Crystal, Symmetry, Case, Theory, Remark, Result
Ge₂Au₂Te₅, P3̄m1, -, rev-vdW-DF2, -, mean atomic volume 25.7 A^3/atom
Hg₂Zn₂SeSTe₂, Pmm2, -, PW91, -, E_f -0.36 eV per atom
HfW₃Mo₂N₆, C2/m, at 6 GPa, DFT-PBE, -, density of states within about 0.4 eV of the Fermi energy 0.370 states/eV per atom
Co₃ZnF₈, P2/m, -, DFT-PBE, doubtful, hole eff. mass (directional harmonic avg.) 7.031 m_0
Pb₂F₂ClBr, P4mm, -3% uniaxial strain along [100], DFT (r2SCAN), -, mean electronic dielectric constant ε∞ 4.402; direction-averaged n(0) 2.098
Tb₂MnAl₁₂, P4/nbm, -, DFT-PBE, -, mean atomic volume 19.1 A^3/atom
Na₃V₆N₁₁, P4bm, at 4 GPa, hybrid DFT (HSE06), -, computed band gap 1.60 eV
Bi₂FeAlO₆, R3, +0.8% biaxial strain in the (11-20) plane, DFT-PBE, -, magnetic moment 0.50 μB/atom
AlTaO₄ (aluminum orthotantalate), Cmmm, -, WC, -, lowest Γ-point phonon frequency excluding acoustic modes (imaginary reported as negative) 102.5 cm-1
In₃PSb₂, Cmcm, -, DFT-PBE, "doubtful: the cells may differ in a second way, such as a distortion that only some of them made, so their differences needn't come from the stated change", mean atomic volume 26.3 A^3/atom
PbBr2, P42/mnm, +0.5% biaxial strain in the (001) plane, DFT-PBE, -, hole eff. mass (directional harmonic avg.) 0.916 m_0
NiAl₂, P3̄m1, -, DFT-PBE, -, density of states within about 0.2 eV of the Fermi energy 0.405 states/eV per atom
ordered CdS₀.₅Se₀.₅, R3m, -, DFT (LDA), -, mean atomic volume 25.9 A^3/atom
beta1-NiZn, -, "+3% biaxial strain in the (001) plane, other dimensions held", DFT (r2SCAN), -, computed band gap 0.00 eV
Zr2TiGeO8, Cm, "-3.6% biaxial strain in the (010) plane, other dimensions held", SevenNet-0 (machine-learned potential), -, E_strain 42.02 meV atom⁻¹; ⟨σ∥⟩ (tension positive) -14.96 GPa
Ru₃Pt, Pmm2, "+1.6% uniaxial strain along [010], other dimensions held", DFT-PBEsol, -, density of states within about 0.2 eV of the Fermi energy 1.105 states/eV per atom; mean Fermi velocity ⟨vF⟩ 3.840 10⁵ m/s; E_strain 6.316 meV atom⁻¹; uniaxial stress (tension positive) 9.307 GPa
ReMoO₅, Cc, +1% biaxial strain in the (100) plane, DFT-PBE, -, d_max from Re to its first coordination shell 2.081 Å; out-of-plane strain ε⊥ for the (100) orientation -0.580 %
Cd7Si, P4/mmm, -, DFT (r2SCAN), doubtful, density of states within about 0.2 eV of the Fermi energy 0.367 states/eV per atom
Cr₃Mn₃Zn₂C₂, P4̄m2, -0.75% biaxial strain in the (110) plane, SevenNet-0 (machine-learned potential), -, mean atomic volume 11.5 A^3/atom
GeSi₂N₄, P2₁/m, -3% biaxial strain in the (001) plane, PET-OMAD-S (machine-learned potential), -, mean atomic volume 10.7 A^3/atom
Ta₃Mo₅Si₈, Pmm2, -, DFT-PBEsol, doubtful: it includes the strain energy of another functional's geometry, E_f -0.32 eV per atom
Rb₃GaP₂, C2/c, -, DFT-PBE, -, average electron effective mass 0.32 m_0
Ca₂CoMoO₆, I4/m, -, PBE+U, -, E_f -2.50 eV per atom
HfTiZr2S8, C222, -, DFT-PBE, -, mean atomic volume 23.3 A^3/atom